ωB97M-V/SMD//B3LYP-D4 with no outer waters run on [NiF2(OH)(H2O)3]- in aqueous media, distorted octahedral, triplet finished: Ni partial atomic charge (IAO) = 1.40 e, average F ligand charge (IAO) = -0.85 e, ⟨q_IAO⟩ of the H₂O ligands = 0.02 e, sum of IAO atomic charges over the OH ligand = -0.76 e, maximum hydrogen IAO charge = 0.424 e, Ni atomic spin density = 1.78
ωB97M-V/SMD//B3LYP-D4 run on second intermediate in the aqueous cleavage of the Si-O bond of SiF3-OSi(OH)3 (a cluster model of SiO2) by OH⁻ with N(CH3)4⁺, 3 further explicit waters, etchant at 1 mol/L, its parts already together, associative path; at this point: adduct finished: bond order (Wiberg) of the Si–O linkage to the departing fragment = 0.58, central Si atomic charge (IAO) = 1.94 e, intrinsic atomic orbital (IAO) charge of the departing oxygen = -1.04 e
transition-state theory on r²SCAN+rVV10 run on NH2/NH-terminated amorphous Si3N4 (4.3 NH2/nm², 4.3 NH/nm²), reaction N-H* + MoCl5 → N-MoCl4* + HCl at a full inhibitor layer of acetylacetone (enol) (bound by Hacac + NH2* → C5H7O2* + NH3; 3.4 per nm²), less one molecule per cell,, 1.16 nm² surface unit cell, gas-phase pressure of 10 Pa (remark: not checked against measurements; from a constrained structure, not a true saddle; its edge-sharing tetrahedra may be unusually reactive; one patch of a glass that a learned potential made; the slab has a lower form; the true top may be higher; with estimated vibrations) finished: activation energy for reaction out of the adsorbed state from the Arrhenius equation at 400 °C = 1.68 eV, base-10 logarithm of the Arrhenius A factor for reaction from the adsorbed precursor state in s⁻¹ at 400 °C = 13.2, log10 of the rate constant from the adsorbed state in s⁻¹ at 400 °C = 0.7, log10 γ (γ = reaction probability per collision) at 400 °C = -7.4
RPBE run on TaN (space group P-6m2), WC-type phase, preloaded to 2 GPa in hydrostatic tension, then stretched along [2-1-10], other stresses kept at their preload values, stress and strain measured from the preloaded state (remark: not checked against measurements) finished: tensile σ_ideal (first true-stress peak) = 57.9 GPa, engineering tensile strain at peak stress = 25 %
optB88-vdW//rev-vdW-DF2 run on H-transfer step from adsorbed BHOH to the Ru(0001) surface, BHOH* → BOH* + H* (remark: not checked against measurements; a bond is so stretched that an adsorbate may be little more than its pieces) finished: ΔE of reaction with adsorbates at infinite separation = -0.18 eV
r²SCAN+rVV10 run on Sn-alloyed polar Pca2₁ HfO2 with Sn on 3.12% of cation sites, zero pressure, one Hf31SnO64 SQS finished: ECN(Sn) = 6.6, mean bond length around Sn = 2.118 angstrom, ECN(Hf) = 6.8, mean bond length around Hf = 2.132 angstrom, ECN(O) = 3.4, mean bond length around O = 2.130 angstrom
ωB97X-D3(BJ) run on gaseous SnBr3, name: tin tribromide finished: r(Sn-Br) (center to ligand) = 2.461 angstrom, θ(Br–Sn–Br) = 108 deg
r²SCAN-D4//ωB97X-D3(BJ) run on gaseous Nb(OMe)3⁻, doublet, anion of: trimethoxoniobium finished: ΔEel(doublet → quartet) = 0.06 eV